hydroxylated monoclinic HfO2(-111), with 2.3 terminal OH and 2.3 bridging OH per nm², one impact of a neutral 50 eV Ar atom, incident along the normal, aimed at a point 0.1 Å from the highest Hf atom, on a line that passes 1.78 Å from O 0.7 Å below the top and 0.10 Å from Hf 1.7 Å below the top, slab at 0 K, depths below the host's highest atom, negative above it
functional: r2SCAN molecular dynamics
remark: the pseudopotentials make the closest collision's repulsion too high; one trajectory, not a mean
depth of the projectile at t = 0.8 fs: -2.68 Å
depth of the projectile at t = 5 fs: -2.03 Å
depth of the projectile at t = 9.2 fs: -1.38 Å
depth of the projectile at t = 13.4 fs: -0.73 Å
depth of the projectile at t = 17.6 fs: -0.10 Å
depth of the projectile at t = 23.1 fs: 0.41 Å

non-crystalline InGaZnO4 formed by cooling at 270 kelvin per picosecond, O atom (bonded to 3 In and 1 Ga; to 2 In and 1 Ga without the defect; 3.63 Å from the defect) at an O vacancy with one H 3.6 Å away (charge -1; as H on metal; the missing O was bonded to 2 In and 1 Ga; the metals nearest to the vacant site are Zn at 1.5 Å, In at 1.9 Å, Zn at 2.1 Å, Zn at 2.6 Å and Ga at 3.0 Å)
functional: LAK on r2SCAN geometries
remark: such values missed their lab check; a learned potential made the glass; metals trap two of the electrons, and in HSE06 such forms are almost never as stable as charge +1; includes a lasting rearrangement of the glass
¹⁷O quadrupolar coupling constant C_Q: 4.03 MHz